DFT results

| Crystal | Space group | Functional | Formation energy [eV/atom] | experiment |
|---|---|---|---|---|
| rhombohedral Tl2Lu3AsSe4 | #166 | r2SCAN+rVV10 | -1.58 | - |
| orthorhombic LaScO3 | Pnma | r2SCAN+U | -3.92 | - |
| triclinic Cs4Pb3P4S15 | #1 | r²SCAN | -0.82 | - |
| AgGaSiSe4 | Pc | r2SCAN+rVV10 | -0.52 | - |
| tetragonal barium calcium tungsten oxide (Ba2CaWO6) | #87 | PBE | -2.81 | - |
| rhombohedral potassium yttrium uranium sulfide (K4Y3U2S10) | #166 | r²SCAN | -2.04 | - |
| Hf3TaFe7Be | P3m1 | r²SCAN | -0.20 | - |
| Fe9O10 | P-1 | r2SCAN+U | -1.48 | - |
| tetragonal potassium barium tin selenide (K2BaSnSe4) | #122 | PBE | -1.20 | - |
| cubic Sc-Pt-Al compound Sc4Pt7Al6 | #229 | PBE | -1.13 | - |
| cubic lithium manganese nickel germanide (Li3Mn4Ni4Ge4) | #215 | r²SCAN | -0.34 | - |
| monoclinic MgFe2TeCl4 | #5 | r2SCAN+U | -1.20 | - |
| rhombohedral lanthanum europium hafnium nitride (LaEuHf3N5) | #160 | r²SCAN | -1.81 | - |
| cubic GdXeBr3 | #214 | r2SCAN+rVV10 | -1.70 | - |
| Li2MgHfO4 | I-4m2 | r²SCAN | -3.01 | - |
| Np2Se4S | P21/m | r²SCAN | -1.49 | - |
| cubic nickel silicide (Ni3Si) | #225 | r²SCAN | -0.35 | Ni3Si (Pm-3m): formation enthalpy -35.5 kcal/mol (298 K) |
| monoclinic Sc2BrCl2 | #12 | r²SCAN | -1.86 | - |
| orthorhombic KAlICl3 | #33 | r²SCAN | -1.80 | - |
| rhombohedral magnesium vanadium boride (MgV2B6) | #166 | PBE | -0.56 | - |
| trigonal zinc manganese oxide (ZnMn2O3) | #164 | HSE06 | -1.73 | - |
| tetragonal IrSeI | #131 | rev-vdW-DF2 | -0.11 | - |
| orthorhombic strontium iron oxide (Sr4Fe4O11) | #47 | r²SCAN | -2.32 | - |
| L21 Ru2VGe | - | r²SCAN | -0.42 | - |
| rhombohedral lithium iron oxide (Li2FeO3) | #167 | r²SCAN | -1.79 | - |
| cubic Cs-Bi compound Cs3Bi | #225 | PBE | -0.33 | - |
| triclinic lithium ruthenium oxide (Li3RuO3) | #1 | r²SCAN | -1.64 | - |
| cubic Ca-Sn compound Ca3Sn | #221 | r²SCAN | -0.52 | - |
| spinel LiTi2O4 | - | PBEsol | -2.94 | - |
| hexagonal thallium chloride (TlCl) | #187 | r²SCAN | -1.16 | TlCl (Pm-3m): formation enthalpy -204.1 kJ/mol (298 K) |
| orthorhombic sodium copper phosphide (Na2CuP) | #63 | PBE | -0.39 | - |
| orthorhombic hafnium aluminum nitride (Hf3AlN) | #63 | r2SCAN+rVV10 | -1.08 | - |